Compound  Case  Method  Remark  Result
t-HfO2 (100) slab in vacuum (P42/nmc, 8 cation layers)  3 adsorbed NH3 per face per 37 Å² surface unit cell, indices based on a 3.6 × 3.6 × 5.2 Å unit cell  r2SCAN+rVV10  not checked against measurements; some molecules are loosely bound and turn easily; sensitive to the arrangement of H  d_7,8 (cation layers numbered from the higher-E_vac surface) 1.503 Å
vacuum-separated ZrO2 (101) slab containing 10 cation planes and constructed from the non-centrosymmetric orthorhombic structure (space group Pca2_1)  polar axis: c, adsorbates: none, face labels: as-cut polarization  r2SCAN+rVV10  not checked against measurements; the film left that phase as it relaxed, and what it became depends on the search  cation interlayer distance d_7,8, counted from the positive polar face 1.525 Å; cation interlayer distance d_8,9, counted from the positive polar face 2.207 Å; cation interlayer distance d_9,10, counted from the positive polar face 1.333 Å